## Zr₂CoNi₉ (P4/mmm), neutral vacant Ni site (site 1 of 4), 48 atoms per supercell
GGA-PBEsol results
mean density of states in a window of roughly ±0.4 eV centred on E_F: 0.757 states/eV per atom
spin polarization ratio near the Fermi energy: -54.96 %
total magnetization of the cell: 15.71 μB
highest spin moment of any atom: 2.016 μB

## (010)-oriented Pd₆ZnIn₅ surface (C2/m), t_film = 20.5 Å
HISS results
calculated energy gap: 0.00 eV

## (100)-oriented UAsTe surface (P4/nmm), t_film = 8.1 Å
DFT-LDA results
total magnetic moment per atom: 0.67 Bohr magnetons per atom

## YVSe₄ (I4₁/a)
r2SCAN meta-GGA results
remark: doubtful: the cell is unstable against strain in DFT
bulk modulus B_0: 62 GPa